Computed values

Within PBEsol, a neutral Zr-on-Pt antisite (Zr_Pt) in hexagonal Zr3Ti2Pt3 (space group P6_3/mcm, No. 193) (32 atoms per supercell) is found to have an average DOS within approximately ±0.4 eV of the Fermi level of 1.009 states/eV per atom.

Substitutional Pd on the Pt site (Pd_Pt) in cubic TiPtCu4 (space group F-43m, No. 216) (25% Pd-doped) was studied in MS-B86bl, where its average DOS within approximately ±0.4 eV of the Fermi level equals 0.500 states/eV per atom.

Within PBEsol+SOC, substitutional Ta on the U site (Ta_U) in orthorhombic KU2Se6 (space group Immm, No. 71) (25% Ta-doped) is found to have an average DOS within approximately ±0.4 eV of the Fermi level of 1.009 states/eV per atom, a total magnetic moment per cell of 4.862 μ_B, a largest on-site spin moment of 1.517 μ_B and a largest orbital moment magnitude on any atom of 2.117 μ_B.

Within r2SCAN+D3(BJ), substitutional In on the Cu site (In_Cu) in tetragonal CuTi2Te4 (space group I4_1/amd, No. 141) (on 1 of 4 sublattice sites) is found to have an average DOS within approximately ±0.4 eV of the Fermi level of 0.488 states/eV per atom, a DOS spin polarization near EF of 78.90 %, a total magnetic moment per cell of 6.029 μ_B and a largest on-site spin moment of 0.820 μ_B.